{"formula": "Al17Sc2Ca47", "sg": "#1", "case": "species: N2", "xc": "r²SCAN", "energy given off on taking up N2 [eV per molecule]": 7.06, "mass that the first step takes up as N2 [%]": 1.9}
{"formula": "Zn8Pd24RhY6Ba6", "sg": "#221", "case": "species: N2 O2", "xc": "r²SCAN", "energy given off on taking up N2 [eV per molecule]": 5.44, "mass that the first step takes up as N2 [%]": 0.7, "energy given off on taking up O2 [eV per molecule]": 11.31, "mass that the first step takes up as O2 [%]": 1.0}